| formula | space group | system | theory | result |
|---|---|---|---|---|
| CaCdAlSi2 | P3m1 | - | GGA-PBE | enthalpy of formation -0.12 eV per atom |
| Na2La2Zr3O10 | I4/mmm | - | GGA-PBEsol | orientationally averaged effective hole mass (harmonic average) 1.355 m₀ |
| Zr2N2O | P21/m, No. 11 | -1.5% (001) biaxial strain | GGA-PBE | theoretical lowest direct bandgap 1.550 eV |
| Hf2TiCN2 | P-3m1 | - | r²SCAN | enthalpy of formation -1.72 eV per atom |